First-principles data

PBEsol ΔSCF on r2SCAN+rVV10 geometries gives a C atom (in C7H11NZr; bonded to H, 2 C and Zr; one of 5 alike) of the adsorbed product of the step O-H* + O-Zr(C5H5)(NMe2)2* → (O)2Zr(C5H5)(NMe2)* + HNMe2 (earlier: ZrCp(NMe2)3 binds at O-H and loses NMe2 as HNMe2) on hydroxylated (0001) slab of hexagonal La2O3 (OH coverage: 10.0 nm⁻²) (coverage 0.83 per nm²) (remark: not checked against measurements; one of several forms of this termination; the surface is metastable, as it has a lower form; the product may have lower forms; a little less sure, as it converged slowly) a core-level C 1s binding-energy shift (relative to C bonded to H, 2 C and Zr in gaseous ZrCp(NMe2)3) of -1.70 eV.
RPBE on r2SCAN geometries predicts that vanadium diffusion via vacancies in molybdenum silicide Mo3Si (Pm-3n, #223) (on Mo's site, paired with a vacancy of Mo, rich limits set by the pure elements or spontaneous vacancies, ignoring other compounds) (remark: the same calculation in r2SCAN missed its lab check; diffusion in real samples may be far faster) has an activation energy of diffusion with equilibrium vacancies (Mo-rich) of 4.82 eV and an activation energy of diffusion with equilibrium vacancies (Si-rich) of 4.42 eV.
transition-state theory on HSE06-D3(BJ)//r2SCAN+rVV10 predicts that the reaction O-H* + AlMe3 → O-AlMe2* + CH4 (first ligand exchange) on α-quartz SiO2(0001) with 9.7 geminal silanol groups per nm² (1.44 nm² cell) (remark: r2SCAN+rVV10 missed its lab check on barriers) has a log10 of the rate constant of crossing the barrier in s⁻¹ (from the adsorbed state, 300 °C) of 7.7 and a log10 of the rate constant of crossing the barrier in s⁻¹ (from the adsorbed state, 400 °C) of 8.4.
HSE06 on r2SCAN geometries gives an H atom (neighbours Zn at 1.62 Å (which has 3 O), Zn at 1.63 Å (3 O); nearest O at 2.63 and 2.84 Å) at an O vacancy holding one H (charge -1; as H on metal; the missing O was bonded to 3 Zn; nearest metals Zn at 1.7 Å, Zn at 1.7 Å, Zn at 2.8 Å, Zn at 3.1 Å and In at 3.1 Å) in amorphous In-Zn oxide (In:Zn = 1:2) (remark: such values missed their lab check, which had only other elements; a learned potential made the glass; it may ionize in a larger cell; metals trap two of the electrons, and in HSE06 such forms are almost never as stable as charge +1; includes a lasting rearrangement of the glass) a quadrupole coupling C_Q of ²H of 0.059 MHz and a field-gradient asymmetry η of 0.82.
HSE06-D3(BJ)//r2SCAN+rVV10 predicts that the etch step (*N)2(*NH)Si(CH3) + HCl(g) → (*N)2(*NH)SiCl + CH4(g) (HCl replacing CH3) on β-Si3N4(0001) slab capped with 6.0 NH2/nm² and 6.0 NH/nm² (1.50 nm² cell) (remark: not checked against measurements; a proton is already shared or passed in the adsorbed state) has an adsorption energy before reaction (negative if bound) of -1.05 eV.
harmonic transition-state theory on optB88-vdW//rev-vdW-DF2 predicts that the reaction Ru(dmbd)(CO)3* → Ru(CH3C(CH2)C(CH2)CH2)(CO)3* + H* on Al-terminated RuAl(100) precovered with 1.9 CH3CH(CH2)CH3 per nm² (1.61 nm² cell, dmbd: 2,3-dimethylbutadiene) (remark: the same calculation in rev-vdW-DF2 missed its lab check on clean surfaces' barriers; any barrier to entering the layer is left out; DFT didn't follow the whole path; may be too fast, as any rise to the separated fragments isn't counted) has a log10 of the reaction probability per collision from the gas (300 °C, if the layer doesn't block it) of -3.9.
ωB97X-D3(BJ) predicts that gaseous RhH(CH2CHCH2)(CH3O)(CO) has a dipole moment of 3.61 D.
rev-vdW-DF2 predicts that the reaction SiH3CH3* → CH3* + SiH3* on Si-terminated IrSi(011) (axes b < a < c) precovered with 7.6 Si per nm² (1.57 nm² cell) (remark: the surface itself rearranges) has a C-Si distance in the transition state (breaking bond) of 2.11 Å, a magnitude of the transition state's imaginary frequency (rigid slab) of 267 cm-1, a net Bader charge on the adsorbate in the transition state of -0.17 e and a zero-point correction to the forward barrier of -0.05 eV.
optB88-vdW on rev-vdW-DF2 geometries gives an ordered monolayer of C6H6O (R-OH → RO* + H*, R = phenyl, H* on a surface anion) on adsorbate-free GaN(10-10) (remark: this kind of calculation missed its lab check) a packing density with the lowest energy per molecule (out of 2.43, 3.04 and 4.06) of 3.04 molecules/nm².
RPBE//r2SCAN+rVV10 gives the etch step *Ru + *Br → RuBr(g) (the Ru is an adatom, and takes Br from the terrace) on Ru(10-10) bearing 1.1 terrace Br per nm² (0.92 nm² cell) (remark: not checked against measurements; another form of the site takes a further ligand with no barrier; its electronic state is in doubt; r2SCAN+rVV10's magnetism here may be an artefact; the open-shell product is less sure) an overall barrier (largest rise from any state to a later one, desorption included) of 5.40 eV.
B3LYP-D4/C-PCM with no outer waters predicts that the water-solvated [WO(C6H6O7)(OH)(H2O)] complex (distorted octahedral, doublet, ligand bound by 1 alcohol OH and 2 carboxyl O, protonated at carboxyl O and coordinated alcohol O; ligand, in any protonation state: citrate) has a O-H bond length of the most positive H of 0.975 Å, a zero-point energy of 452.9 kJ/mol and a coordination number of W of 6.
optB88-vdW//rev-vdW-DF2 predicts that the reaction MoOCl4* → MoCl4* + O* on Mo(110) precovered with 14.3 Al per nm² (1.12 nm² cell) (remark: the same calculation in rev-vdW-DF2 missed its lab check on clean surfaces' barriers; it may split as it lands; the saddle has no imaginary mode on a rigid slab) has an activation barrier from the adsorbed reactant of 0.40 eV.
HSE06 predicts that an adatom of Ga on free-standing monolayer 2H-MoTe2 (remark: such sites, shapes and spins missed their lab check) has a net spin moment (charge +1) of 0.0 μB, a distance from the Ga atom to its nearest neighbour, Te (charge +1) of 2.99 Å, a height of the Ga atom above the sheet's outer atomic plane (charge +1) of 2.14 Å, a Bader charge of the Ga atom (charge +1) of 0.56 e, a distance from the Ga atom to its nearest neighbour, Te (charge 0) of 2.93 Å and a height of the Ga atom above the sheet's outer atomic plane (charge 0) of 2.07 Å.
r2SCAN with semicore states gives a Zn atom (bonded to 4 O at 1.93 to 2.01 Å) in amorphous gallium-zinc oxide (1:2 Ga:Zn) (defect-free, quenched sample 6) (remark: such values missed their lab check; a learned potential made the glass) a quadrupole coupling C_Q of ⁶⁷Zn of 7.4 MHz.
BEEF-vdW on rev-vdW-DF2 geometries gives an ordered monolayer of the sulfonic acid C18H38O3S (R-SO3H → RSO3* + H*, R = octadecyl, H* on a surface anion) on ZrO2(001) (monoclinic, clean surface) (3.73 molecules per nm², 1 per cell) (remark: not checked against measurements; the surface may rebuild to a lower form) a reaction energy per molecule (from the uncoated surface and the gas, negative if favourable) of -3.22 eV.
r2SCAN ΔSCF on HSE06 geometries predicts that a C atom (bonded to 3 Si at 1.83 to 1.85 Å and 1 Al at 1.91 Å; bonded to the added Al; 4.0 Å into the 4H-SiC from the interface at the Si face (0001) of 4H-SiC) at Al on Si's site with added H (charge 0; 1.5 Å into the 4H-SiC from the interface at the Si face (0001) of 4H-SiC) in a stack of nitrided SiO2 on the polar faces of 4H-SiC (remark: atoms' shifts narrowly missed their lab check; one small model of the interface) has a core-level C 1s binding-energy shift (relative to the same atom without the defect) of -0.50 eV.